Simulation summary

Within DFT (r2SCAN), a Bᵢ center in low quartz (silica) (net spin 0 μB at charge +3 and 1 μB at charge +2) (remark: one charge is never the lowest (negative U); an unsure charge correction; such values missed their lab check) is found to have a Franck–Condon shift dFC in charge state +3, from the geometry of charge state +2 of 3.38 eV.

Within HISS, a Cu(Ti) center in tetragonal strontium titanate (space group I4/mcm) (net spin 1 μB at charge 0 and 2 μB at charge -1, in a metastable form at charge 0) (remark: may be a broken-symmetry spin state; depends on the cell's size; may include a distortion of the host itself; such values missed their lab check) is found to have a Franck–Condon shift dFC in charge state 0, from the geometry of charge state -1 of 0.96 eV, a dimensionless Huang–Rhys coupling constant S for the defect relaxing in charge state 0 from its charge -1 geometry of 22, an effective mode energy in charge state 0, one-dimensional 0/-1 configuration coordinate of 35 meV and an effective mode energy in charge state -1, one-dimensional 0/-1 configuration coordinate of 36 meV.

Within HISS, a Fe(Y) center in bixbyite yttrium oxide (on the Y site with 6 O neighbours at a mean 2.28 Å, net spin 4 μB at charge +1 and 5 μB at charge 0) (remark: such values missed their lab check) is found to have a Franck–Condon shift dFC in charge state +1, from the geometry of charge state 0 of 1.09 eV, a dimensionless Huang–Rhys coupling constant S for the defect relaxing in charge state +1 from its charge 0 geometry of 25, an effective mode energy in charge state +1, one-dimensional +1/0 configuration coordinate of 39 meV, a Franck–Condon shift dFC in charge state 0, from the geometry of charge state +1 of 1.47 eV, a dimensionless Huang–Rhys coupling constant S for the defect relaxing in charge state 0 from its charge +1 geometry of 36 and an effective mode energy in charge state 0, one-dimensional +1/0 configuration coordinate of 37 meV.

The Hᵢ–As(Si) center in 4H-silicon carbide (on the hexagonal site of Si, net spin 0 μB at charge +2 and 1 μB at charge +1, in a metastable form at charge +1) was studied in hybrid DFT (HSE06) (remark: one charge is never the lowest (negative U); the pair isn't bound at some charges; from an extrapolated curve; such values missed their lab check), where its Franck–Condon shift dFC in charge state +1, from the geometry of charge state +2 equals 1.35 eV.

The Hᵢ–P(N) center in alpha-gallium nitride (net spin 1 μB at charge 0 and 0 μB at charge -1, in a metastable form at charge -1) was studied in DD-r²SCAN (remark: one charge is never the lowest (negative U); such values missed their lab check), where its Franck–Condon shift dFC in charge state 0, from the geometry of charge state -1 equals 1.06 eV, its dimensionless Huang–Rhys coupling constant S for the defect relaxing in charge state 0 from its charge -1 geometry equals 24, its effective mode energy in charge state 0, one-dimensional 0/-1 configuration coordinate equals 41 meV, its Franck–Condon shift dFC in charge state -1, from the geometry of charge state 0 equals 1.41 eV, its dimensionless Huang–Rhys coupling constant S for the defect relaxing in charge state -1 from its charge 0 geometry equals 26 and its effective mode energy in charge state -1, one-dimensional 0/-1 configuration coordinate equals 53 meV.

A Sb(La) center in hexagonal lanthanum oxide (net spin 0 μB at charge 0 and 1 μB at charge -1) was studied in hybrid DFT (HSE06) (remark: one charge is never the lowest (negative U); such values missed their lab check), where its Franck–Condon shift dFC in charge state 0, from the geometry of charge state -1 equals 2.03 eV, its dimensionless Huang–Rhys coupling constant S for the defect relaxing in charge state 0 from its charge -1 geometry equals 72, its effective mode energy in charge state 0, one-dimensional 0/-1 configuration coordinate equals 26 meV and its effective mode energy in charge state -1, one-dimensional 0/-1 configuration coordinate equals 18 meV.

A Bi(Ga) center in monoclinic gallium oxide (on the Ga site with 6 O neighbours at a mean 2.00 Å, net spin 0 μB at charge +2 and 1 μB at charge +1) was studied in DD-r²SCAN (remark: such values missed their lab check), where its Franck–Condon shift dFC in charge state +2, from the geometry of charge state +1 equals 1.29 eV, its dimensionless Huang–Rhys coupling constant S for the defect relaxing in charge state +2 from its charge +1 geometry equals 25, its effective mode energy in charge state +2, one-dimensional +2/+1 configuration coordinate equals 46 meV, its Franck–Condon shift dFC in charge state +1, from the geometry of charge state +2 equals 1.35 eV, its dimensionless Huang–Rhys coupling constant S for the defect relaxing in charge state +1 from its charge +2 geometry equals 28 and its effective mode energy in charge state +1, one-dimensional +2/+1 configuration coordinate equals 43 meV.

Within HISS, Na on Al's site in wurtzite AlN (space group P63mc) (net spin 2 μB at charge 0 and 1 μB at charge -1, in a metastable form at charge -1) (remark: such values missed their lab check) is found to have a Franck–Condon shift dFC in charge state 0, from the geometry of charge state -1 of 0.86 eV, a dimensionless Huang–Rhys coupling constant S for the defect relaxing in charge state 0 from its charge -1 geometry of 13, an effective mode energy in charge state 0, one-dimensional 0/-1 configuration coordinate of 59 meV, a Franck–Condon shift dFC in charge state -1, from the geometry of charge state 0 of 0.91 eV, a dimensionless Huang–Rhys coupling constant S for the defect relaxing in charge state -1 from its charge 0 geometry of 13 and an effective mode energy in charge state -1, one-dimensional 0/-1 configuration coordinate of 63 meV.

Within hybrid DFT (HSE06), an Y(Ge) center in alpha-quartz germanium dioxide (net spin 2 μB at charge +1 and 1 μB at charge 0) (remark: it has rearranged away from the named sites; the same atoms are lower as another defect; the spin is unsure; such values missed their lab check) is found to have a Franck–Condon shift dFC in charge state +1, from the geometry of charge state 0 of 1.03 eV and a Franck–Condon shift dFC in charge state 0, from the geometry of charge state +1 of 1.81 eV.

Within hybrid DFT (HSE06), an As(O) center in alpha-alumina (net spin 1 μB at charge +2 and 0 μB at charge +1) (remark: one charge is never the lowest (negative U); such values missed their lab check) is found to have a Franck–Condon shift dFC in charge state +2, from the geometry of charge state +1 of 1.35 eV, a dimensionless Huang–Rhys coupling constant S for the defect relaxing in charge state +2 from its charge +1 geometry of 27, an effective mode energy in charge state +2, one-dimensional +2/+1 configuration coordinate of 40 meV, a Franck–Condon shift dFC in charge state +1, from the geometry of charge state +2 of 1.46 eV, a dimensionless Huang–Rhys coupling constant S for the defect relaxing in charge state +1 from its charge +2 geometry of 30 and an effective mode energy in charge state +1, one-dimensional +2/+1 configuration coordinate of 40 meV.

Within HISS, an Os(Mg) center in magnesium oxide (MgO) (space group Fm3̄m) (net spin 2 μB at charge +2 and 1 μB at charge +1) (remark: such values missed their lab check) is found to have a Franck–Condon shift dFC in charge state +2, from the geometry of charge state +1 of 1.24 eV, a dimensionless Huang–Rhys coupling constant S for the defect relaxing in charge state +2 from its charge +1 geometry of 15, an effective mode energy in charge state +2, one-dimensional +2/+1 configuration coordinate of 81 meV, a Franck–Condon shift dFC in charge state +1, from the geometry of charge state +2 of 1.26 eV, a dimensionless Huang–Rhys coupling constant S for the defect relaxing in charge state +1 from its charge +2 geometry of 15 and an effective mode energy in charge state +1, one-dimensional +2/+1 configuration coordinate of 79 meV.

Within HISS, an O(As) center in zinc-blende gallium arsenide (space group F4̄3m) (net spin 1 μB at charge 0 and 0 μB at charge -1) (remark: one charge is never the lowest (negative U); such values missed their lab check) is found to have a Franck–Condon shift dFC in charge state -1, from the geometry of charge state 0 of 0.59 eV.

Cu on Zr's site in monoclinic ZrO2 (space group P21/c) (net spin 1 μB at charge 0 and 0 μB at charge -1) was studied in DD-r²SCAN (remark: the spin is unsure; a lower electronic state was found; such values missed their lab check), where its Franck–Condon shift dFC in charge state 0, from the geometry of charge state -1 equals 1.30 eV, its dimensionless Huang–Rhys coupling constant S for the defect relaxing in charge state 0 from its charge -1 geometry equals 33, its effective mode energy in charge state 0, one-dimensional 0/-1 configuration coordinate equals 35 meV, its Franck–Condon shift dFC in charge state -1, from the geometry of charge state 0 equals 1.52 eV, its dimensionless Huang–Rhys coupling constant S for the defect relaxing in charge state -1 from its charge 0 geometry equals 36 and its effective mode energy in charge state -1, one-dimensional 0/-1 configuration coordinate equals 38 meV.

Within DD-r²SCAN, Ca on Hf's site next to interstitial F in monoclinic HfO2 (space group P21/c) (net spin 1 μB at charge -2 and 0 μB at charge -3, in a metastable form at charge -3) (remark: one charge is never the lowest (negative U); such values missed their lab check) is found to have a Franck–Condon shift dFC in charge state -2, from the geometry of charge state -3 of 1.57 eV, a dimensionless Huang–Rhys coupling constant S for the defect relaxing in charge state -2 from its charge -3 geometry of 43, an effective mode energy in charge state -2, one-dimensional -2/-3 configuration coordinate of 33 meV, a Franck–Condon shift dFC in charge state -3, from the geometry of charge state -2 of 1.86 eV, a dimensionless Huang–Rhys coupling constant S for the defect relaxing in charge state -3 from its charge -2 geometry of 52 and an effective mode energy in charge state -3, one-dimensional -2/-3 configuration coordinate of 32 meV.

Within HISS, the Ga(Si)–Au(Si) center in diamond cubic silicon (space group Fd3̄m) (net spin 1 μB at charge -1 and 0 μB at charge -2) (remark: such values missed their lab check) is found to have a Franck–Condon shift dFC in charge state -1, from the geometry of charge state -2 of 0.16 eV, a dimensionless Huang–Rhys coupling constant S for the defect relaxing in charge state -1 from its charge -2 geometry of 9.9, an effective mode energy in charge state -1, one-dimensional -1/-2 configuration coordinate of 16 meV, a Franck–Condon shift dFC in charge state -2, from the geometry of charge state -1 of 0.15 eV, a dimensionless Huang–Rhys coupling constant S for the defect relaxing in charge state -2 from its charge -1 geometry of 9.6 and an effective mode energy in charge state -2, one-dimensional -1/-2 configuration coordinate of 15 meV.

Within r²SCAN with HSE06 band edges, a Nb(Si) center in ordered Ge₀.₂₅Si₀.₇₅ (space group P4̄m2) (an ordered alloy, on the 2g site with 2 Si + 2 Ge neighbours at a mean 2.38 Å) (remark: a charge may not be stable; unreliable, as a larger cell changes the relaxation energy greatly; this method missed its lab check on levels) is found to have an E_rel (e⁻ capture at q = +1) of 0.34 eV and a mean energy of the phonons coupled to electron capture by a center of charge +1 of 17 meV.